First-principles data

At the r2SCAN level, the (100) surface of fluorite-type In2Au shows a surface energy of 0.75 J/m2. According to r2SCAN+U, V3InO9 (C2/c) has a density of 3.14 g/cm³ and an energy above competing phases of 3 meV/atom. According to r2SCAN+DMFT at 600 K with a fixed double counting, paramagnetic, Ti4SiC3 (P63/mmc) (double counting: fixed, bands: r2scan, kelvin: 600) has a paramagnet's gap by DMFT of 0.0 eV, a mass enhancement by DMFT of 1.10, a lasting local moment by DMFT of 0.06 μB and an instantaneous local moment by DMFT of 1.527 μB. At the r2SCAN+rVV10 level, YTe2 (Immm) shows a formation energy of -1.40 eV/atom. According to r2SCAN+DMFT at 600 K with a fixed double counting, paramagnetic, Ga4Ni3Sr3 (R3m) has a paramagnet's gap by DMFT of 0.0 eV and a mass enhancement by DMFT of 1.12. At the r2SCAN level, Ti2HfC3 (Immm) shows a shear modulus of 187 GPa and a Young's modulus of 451 GPa. At the r2SCAN+rVV10 level, the (20-1) surface of BiMo2O7(O3) (P21/m) shows a surface energy of 0.31 J/m2. According to r2SCAN, the (113) surface of Mn3Fe3Ga2 (P-4m2) has a surface energy of 1.84 J/m2.